| Compound | Space group | Case | Theory | Remark | Result |
|---|---|---|---|---|---|
| HfRuSi | #62 | (100) slab, film 12.7 angstroms in thickness | BLYP | doubtful: it includes the strain energy of another functional's geometry | surface energy 2.13 J/m2 |
| Ti8PdNi3 | P4/mmm | neutral Ni vacancy (site 2 of 2), 48-atom cell, from the pure elements | SevenNet-l3i5 (machine-learned potential) | - | defect formation energy 1.61 eV |